Crystal  Symmetry  System  Method  Remark  Result
reaction Ni(CH2CHCH2)(Cp)* → Ni(CH2CHCH2)* + (Cp)* on Ni-terminated δ-Ni2Si(100) (axes b < a < c) precovered with 4.8 I per nm²  -  1.05 nm² cell  RPBE//rev-vdW-DF2  the layer rearranges into a higher form than its reference, and a lower one may exist  apparent activation energy relative to the gas-phase reactant 2.79 eV
low quartz (SiO₂)  -  Kᵢ-Al_Si associate, charge +1, spin 1/2, about C1 symmetry, nucleus: O with 1 Si at 1.67 Å and 1 Al at 1.79 Å, with the most spin  DD-PBE0 on HSE06 geometries  HSE06, which gave the structure, may spread the hole too far  ¹⁷O Fermi contact term -62.8 MHz; anisotropic ¹⁷O hyperfine coupling constant b (A∥ = a + 2b) -107 MHz; quadrupolar coupling constant χ of oxygen-17 -10.7 MHz; net spin within the atom's Voronoi cell 0.670 electrons
diamond cubic Si  Fd3̄m  Cᵢ-Zn_Si associate, net spin 1 μB at charge -1 and 0 μB at charge -2, in a metastable form at charge -1  r2SCAN  the same atoms are lower as another defect; such barriers missed their lab check, and real ones can be far lower  classical thermal barrier for electron capture from the 1D configuration-coordinate model, starting charge state -1 0.02 eV; Marcus barrier for electron capture in charge state -1 0.02 eV; hole capture barrier from Marcus theory (initial charge state -2) 1.51 eV
sapphire (Al₂O₃)  -  point defect Taᵢ, net spin 2 μB at charge -1 and 1 μB at charge -2, in a metastable form at charge -2  HSE06  one charge is never the lowest (negative U); the spin is unsure; such energies were too low in their lab check  optical ionization energy (vertical) for electron detrapping from charge -2 2.20 eV; vertical optical emission energy, defect to valence band, charge -2 before capture 5.91 eV
rock-salt PbSe  Fm-3m  interstitial Si  r2SCAN+rVV10 with HSE06 band edges + a hydrogenic model with r2SCAN's band mass  a lower state may be missing; spin-orbit coupling matters here, and is left out; this method missed its lab check  trap level Et − Ev (+/2+) 0.72 eV; trap depth Ec − Et (+/2+) 0.00 eV; trap level Et − Ev (0/+) 0.72 eV; trap depth Ec − Et (0/+) 0.00 eV
MgZn₃Se₄  P4̄3m  point defect Si_Mg, an ordered alloy  HSE06  -  most positive thermodynamically stable charge state 2 e; lowest stable defect charge state 0.00 e
4H-SiC (P63mc) with Al on 0.781% of the C sites (3.8×10²⁰ cm⁻³)  -  periodic array of neutral dopants, site beside 4 Si (quasi-cubic), at the undoped r2SCAN lattice, site symmetry 3m, no spin-orbit coupling  TASK on r2SCAN geometries  not checked against measurements; another form is close in energy, and other methods may prefer it; one dopant per cell can't show mixed charge states  free-carrier-to-dopant ratio n_free/N_dop (carriers in host bands) 0.00
O_2Ge≡Si• center near the SiO₂/Ge(001) interface  -  1.1 Å into the amorphous SiO2 from interface 2, total charge 0, reaction: Si• + H2 → Si-H + H  HSE06 + transition-state theory with a kT/h prefactor  one path at one site in one model; the dangling bond's spin starts on another atom; the bonds that change differ from those named; the released atom ends up bonded, not free; this method missed its lab check  lg(kf/s⁻¹), ZPE-corrected, at 125 °C -6.5; lg(kf/s⁻¹), ZPE-corrected, at 400 °C 1.7; zero-point-corrected log10 of the reverse reaction rate in s⁻¹ at 125 °C -2.2; zero-point-corrected log10 of the reverse reaction rate in s⁻¹ at 400 °C 4.2
Ir(100) with adsorbed CHCCCO  -  -  r2SCAN+rVV10//rev-vdW-DF2  the same calculation in rev-vdW-DF2 missed its lab check  formation energy relative to CH₄(g), H₂O(g) and H₂(g) 5.37 eV
SiHMe3 adsorbed on bare rutile TiO2(110)  -  coverage 0.87 per nm², intact  r2SCAN+rVV10  at best metastable, as a reacted form is lower in r2SCAN+rVV10  shortest bond from adsorbate H to surface Ti 2.07 Å; largest Si-H bond length change upon adsorption 0.028 Å; largest Si-C bond length change upon adsorption -0.013 Å
F on O's site in amorphous InGaZnO4 of low density (5.24 g/cm³)  -  at an O site originally bonded to Ga at 1.87 Å, In at 2.11 Å, In at 2.15 Å  HSE06  a learned potential made the glass; not checked against measurements; one site in one model; one of its charges may have a lower form; it settled at another place or with other bonds; in a larger cell the conduction band may take its electrons  trap depth Ec − Et (-/+) -0.73 eV
amorphous mixed oxide of indium, gallium and zinc in the atomic proportions 2:1:1  -  O atom (bonded to 1 In, 1 Ga and 2 Zn; 2.96 Å from the defect) at an O vacancy holding one H (charge -1; as H on metal; the missing O was bonded to 3 In and 1 Zn; nearest metals In at 1.8 Å, In at 2.1 Å, Zn at 2.2 Å, In at 2.3 Å and Ga at 3.2 Å)  r2SCAN  such values missed their lab check; a learned potential made the glass; it may ionize in a larger cell; metals trap two of the electrons, and in HSE06 such forms are almost never as stable as charge +1  ¹⁷O C_Q -2.80 MHz; EFG asymmetry parameter η 0.79
the reaction CH3CH(CH3)OH* → CH3CH(CH3)O* + H* on Mo(110) precovered with 2.3 (EtCp) per nm²  -  1.75 nm² cell  rev-vdW-DF2  this method missed its lab check on clean surfaces' barriers  activation barrier relative to the adsorbed reactant 0.27 eV
rock salt GaN with Be on 25% of the cation sites and Si on 25% of the cation sites  -  stress-free, one quasi-random Ga24Be12Si12N48 cell  LDA  not checked against measurements  a lattice parameter 4.076 Å
parallel-oriented InS-on-ZrSe₂ heterobilayer (GaSe-type InS), AbC-AbbA  -  sites lettered from the bottom, anions in capitals, strained to a common lattice  optB86b-vdW  not checked against measurements  dipole potential step (upper vacuum relative to lower vacuum) -19.5 mV; wavenumber of the rigid-layer shear mode 16.7 1/cm; rigid-layer breathing mode frequency 29.4 1/cm
monoclinic HfO2  P21/c  Ba on Hf's site next to Ba on Hf's site, charge -1, spin 1/2, about C1 symmetry, nucleus: Ba with 10 O at 2.32 to 3.31 Å, part of the defect, 2.45 Å from the atom with the most spin  DD-PBE0 on HSE06 geometries  this charge is never the stable one  ¹³⁷Ba quadrupole coupling constant CQ -115 MHz; net spin within the atom's Voronoi cell 0.022 electrons
clean Cu₂O(111) surface  -  Si atom (in C8H21N2Si; bonded to H and 2 N, and to O and Cu of the surface) of reacted SiH2(NEt2)2 (split into C8H21N2Si (on Cu and O) and H (on Cu)), coverage 0.81 per nm²  r2SCAN ΔSCF on r2SCAN+rVV10 geometries  its lab check passed, but had no case like this; another termination may be more stable; the surface is metastable, as it has a lower form; includes a rearrangement of the slab; other products may be lower  EB(Si 2p3/2) (adsorbate-free surface E_vac = 0, calibrated to one experimental line) 106.86 eV
(100) surface of Si₀.₅Ge₀.₅ in the 2×1 reconstruction with one Cl at each end of every dimer  -  etch step (*Si)2SiCl2 + Cl2(g) → (*Si)SiCl3 + *SiCl (Cl2 breaking the Si-Si back bond; once the site has reacted with 1 Cl2), at the Si that starts bonded to Cl at 2.04, Cl at 2.06, Si at 2.33 and Si at 2.33 Å, whose 2.33 Å bond breaks, 1.22 nm² cell  HSE06-D3(BJ)//r2SCAN+rVV10 with a ωB97M-V cluster correction  not checked against measurements; includes the strain of a crowded layer; one random arrangement of the alloy  binding energy of the reactant to the surface (negative if bound) -0.19 eV; relative energy of the product (separated reactants = 0) -2.78 eV
Ge-H cleavage, GeH(SiH₃)₂-H cluster for SiGe, OH⁻ with N(CH₃)₄⁺, aqueous  -  3 further explicit waters, etchant at 1 mol/L, its parts already together, direct path with no adduct  ωB97M-V/SMD//B3LYP-D4  this method missed its lab check; no saddle was found, so a constrained structure stands in for it  TS1 (Ge–O bond making, Ge–H bond breaking) ΔEel vs. infinitely separated reactants 78.7 kJ/mol
4H-SiC  -  point defect Irᵢ, 4H polytype, charge +2, spin 1/2, about Cs symmetry, nucleus: Si with 4 C at 1.77 to 2.05 Å and 1 Ir at 2.20 Å, 2.2 Å from the atom with the most spin, mean of 2 alike  HSE06  this charge is never the stable one; sensitive to the k-mesh; the isotropic part lacks core polarization  smallest-magnitude principal value of the ²⁹Si hyperfine tensor 6.47 MHz; ²⁹Si A-tensor principal component of second-largest magnitude 6.92 MHz; silicon-29 hyperfine interaction along the principal axis of strongest coupling -13.7 MHz
the reaction HCOOH* → CHOH* + O* on Rh(111) precovered with 1.3 hfac per nm²  -  1.57 nm² cell, hfac: hexafluoroacetylacetonate  RPBE//rev-vdW-DF2  the barrier may be too high, as the path starts above the reactants' lowest state; any barrier to entering the layer is left out  apparent activation energy relative to the gas-phase reactant 1.22 eV
adsorbate-free Pt(111)  -  intact adsorbed EtOH, coverage 0.94 per nm²  r2SCAN on r2SCAN+rVV10 geometries  -  work function after adsorption 4.91 eV
gas-phase protolysis RhCp(CO)2 + CH3C(O)OH → Rh(CH3C(O)O)(CO)2 + CpH  -  -  r2SCAN-D4//ωB97X-D3(BJ)  the same calculation in ωB97M-V missed its lab check on transition metals' reaction enthalpies  ΔrH(298 K) 53.4 kJ/mol
a parallel bilayer of CdI2-type ZnBr2 on SnS2 in AbC BcA stacking  -  sites lettered from the bottom, anions in capitals, strained to a common lattice  optB86b-vdW  not checked against measurements  dipole potential step (upper vacuum relative to lower vacuum) 99.7 mV; wavenumber of the rigid-layer shear mode 14.7 1/cm; rigid-layer breathing mode frequency 30.6 1/cm
isolated Au adatom at the A step of stepped Re(0001) (square microfacet)  -  -  r2SCAN+rVV10  this method missed its lab check on metal adatoms  E_ads(step foot) relative to the gas-phase atom (negative = exothermic) -4.578 eV
amorphous oxide of In and Zn in the atomic ratio 2:1  -  In atom (bonded to 4 O; 3.61 Å from the defect) at an O vacancy holding one H (charge +1; as H on metal; the missing O was bonded to 3 In and 1 Zn; nearest metals In at 2.1 Å, In at 2.2 Å, In at 2.5 Å, Zn at 2.7 Å and In at 3.6 Å)  r2SCAN  not checked against measurements; a learned potential made the glass; includes a lasting rearrangement of the glass; without the cell's charged background, about 0.2 eV higher per unit of positive charge; with the core hole its sign may differ  initial-state ΔBE(In 1s) vs. the In mean in the defect-free film 0.23 eV; initial-state In 1s core-level binding energy shift relative to the same atom in the defect-free structure -0.03 eV
SiH₃CH₃ coadsorbed with a pre-existing acetylacetonate adlayer (1.9 acac per nm²) on a Ni/Si-terminated NiSi(111) slab  -  1.54 nm² cell, acac: acetylacetonate  r2SCAN+rVV10//rev-vdW-DF2  a rough estimate, and no saddle; the path's top lies elsewhere  energy required to push the molecule through the adsorbed layer, relative to the gas 0.34 eV
NbF5 adsorbed on Si-terminated NbSi2(10-12) precovered with 16.9 Nb per nm²  -  1.53 nm² cell  rev-vdW-DF2  this method missed its lab check on clean surfaces; the surface itself rearranges; an adsorbed state may be short-lived; it may split as it lands; a ligand has nearly left the adsorbed molecule; the layer has a lower arrangement that the search missed; the layer is metastable  change in adsorption energy relative to the clean surface (positive = weaker binding) -4.32 eV
TiAl₃  I4/mmm  vanadium-for-Ti substitution  r2SCAN  not checked against measurements  heat of solution of vanadium (references: bulk V and bulk Ti) 0.48 eV
amorphous oxide of Ga and Zn in the atomic ratio 1:5  -  Zn atom (bonded to 3 O at 1.87 to 1.89 Å), defect-free, quenched sample 4  r2SCAN with semicore states  such values missed their lab check; a learned potential made the glass  QCC C_Q for Zn-67 60.3 MHz
beta-Ga₂O₃  C2/m  v_Ga-Ca_Ga associate, on the Ga site with 4 O neighbours at a mean 1.84 Å and the Ga site with 6 O neighbours at a mean 2.00 Å, net spin 2 μB at charge 0 and 1 μB at charge -1  r2SCAN  the same atoms are lower as another defect; the spin is unsure; the host also self-traps holes; from an extrapolated curve; such barriers missed their lab check, and real ones can be far lower  classical thermal barrier for hole capture from the 1D configuration-coordinate model, starting charge state -1 0.02 eV
bond cleavage in Ta(NH)I₄* yielding Ta(NH)I₃* + I* on ε-TaN(101̄1) terminated by N atoms  -  -  rev-vdW-DF2  this method puts whole depositions too far uphill; a pose with a barely broken bond is lower  reaction energy E_rxn, non-interacting separate adsorbates -0.32 eV